Calculated properties

| Crystal | Symmetry | Case | Theory | Result |
|---|---|---|---|---|
| TiTaC₂ | R3̄m, no. 166 | - | GGA-PBEsol | volume 10.4 Å³/atom |
| In₂Ga₂Se₃S | - | 2D slab | PET-OMAD-S (machine-learned potential) | energy of mixing from InGaS2 and InGaSe2 as such sheets 9.518 meV/atom |